DFT results

PBE run on Ba2ZrPbO6 in P4/mmm, no. 123, indium at the zirconium position, 1 in every 4 substituted finished: calculated widest gap near the Fermi level = 1.349 eV, calculated gap between filled and empty levels = 0.000 eV
PBE run on MgZnSi2O6 in R3, no. 146 finished: calculated widest gap near the Fermi level = 4.616 eV, calculated gap between filled and empty levels = 4.616 eV
PBEsol run on Rb3InS3 in C2/m, no. 12, lead at the indium position, 1 in every 4 substituted finished: calculated widest gap near the Fermi level = 1.015 eV, calculated gap between filled and empty levels = 0.070 eV
PBEsol run on Ba2AlTaO6 (barium aluminum tantalate) in P4/mmm, no. 123, neutral tantalum-site vacancy, 40 atoms/cell finished: calculated widest gap near the Fermi level = 2.683 eV, calculated gap between filled and empty levels = 0.000 eV